First-principles data

Within r²SCAN+rVV10, an isolated Cl adatom on the bare GaAs(110) surface is found to have a shortest distance to an Ga atom at the most stable adsorption site of 2.20 Å, a vertical distance above the outermost atom of the clean surface, at the minimum-energy site of 1.45 Å, a net atomic charge from Bader analysis at the most stable site of -0.63 e and an adatom spin moment magnitude (Hirshfeld) at the preferred adsorption site of 0.02 Bohr magnetons.